Co2AlGe (Fm-3m), neutral antisite aluminum on the germanium sublattice, 32-atom host supercell, chemical potentials taken from the elemental phases
functional: optB86b-vdW
remark: doubtful: it includes the strain energy of another functional's geometry
ΔE_f: -1.23 eV

Zr5Pb3O (P63/mcm), neutral antisite lead on the zirconium sublattice (17-fold site), 36-atom host supercell, chemical potentials taken from the elemental phases
functional: r²SCAN
ΔE_f: 2.24 eV

MoFe4Pt (F-43m), neutral antisite iron on the platinum sublattice, 24-atom host supercell, chemical potentials taken from the elemental phases
functional: PET-OMat-S (machine-learned potential)
ΔE_f: 0.93 eV

ScAl2N3 (P3m1), neutral aluminum vacancy defect (site 2 of 4), 48-atom host supercell, chemical potentials taken from the elemental phases
functional: optB86b-vdW
remark: doubtful: it includes the strain energy of another functional's geometry
ΔE_f: 8.87 eV

LaHfCo10 (Pmmm), neutral cobalt vacancy defect (site 3 of 5), 24-atom host supercell, chemical potentials taken from the elemental phases
functional: r²SCAN+rVV10
remark: doubtful: it includes the strain energy of another functional's geometry
ΔE_f: 1.57 eV

MnGaAl (P42/mmc), neutral hydrogen in an interstitial position, 24-atom host supercell, chemical potentials taken from the elemental phases
functional: MACE-MPA-0 (machine-learned potential)
ΔE_f: 0.10 eV

La2PtAl3 (R-3m), neutral Pt vacancy, 24-atom cell, from the pure elements
functional: GGA-PBEsol
ΔE_f: 3.02 eV

Ca5VO6 (C2/m), neutral calcium vacancy defect (site 2 of 3), 36-atom host supercell, chemical potentials taken from the elemental phases
functional: r²SCAN
remark: not the ground state
ΔE_f: 2.85 eV

Mg3Ni2Ga (Fd-3m), neutral carbon in an interstitial position, 24-atom host supercell, chemical potentials taken from the elemental phases
functional: HSE06
remark: doubtful: it includes the strain energy of another functional's geometry
ΔE_f: 2.53 eV

CdZn5O6 (P31m), neutral antisite cadmium on the zinc sublattice (site 2 of 2), 36-atom host supercell, chemical potentials taken from the elemental phases
functional: GGA-PBEsol
ΔE_f: 1.02 eV

LiMnPO5 (P-1), neutral oxygen vacancy defect (site 4 of 5), 32-atom host supercell, chemical potentials taken from the elemental phases
functional: mBEEF
remark: doubtful: it includes the strain energy of another functional's geometry
ΔE_f: 2.67 eV

CaMg2LaAg4 (R-3m), neutral silver vacancy defect (14-fold site), 32-atom host supercell, chemical potentials taken from the elemental phases
functional: SevenNet-0 (machine-learned potential)
ΔE_f: 0.52 eV

LaNi2GeN (C2/c), neutral germanium vacancy defect, 30-atom host supercell, chemical potentials taken from the elemental phases
functional: GGA-PBEsol
ΔE_f: 2.98 eV

LaPtNi2 (C2/m), neutral lanthanum vacancy defect (20-fold site), 36-atom host supercell, chemical potentials taken from the elemental phases
functional: r²SCAN+rVV10
remark: doubtful: it includes the strain energy of another functional's geometry
ΔE_f: 2.67 eV

YIn2SnSe4 (P2/m), neutral antisite tin on the indium sublattice (site 1 of 2), 32-atom host supercell, chemical potentials taken from the elemental phases
functional: PET-OMAD-S (machine-learned potential)
ΔE_f: -0.10 eV

Hf2Ge (P-62m), neutral hydrogen in an interstitial position, Ge-rich environment, 27 atoms per supercell
functional: PET-OMat-S (machine-learned potential)
ΔE_f: -0.44 eV